Simulation summary

pyrochlore Os2Ca2O7 was studied in HSE06, where its net magnetic moment equals 0.0 μB/atom.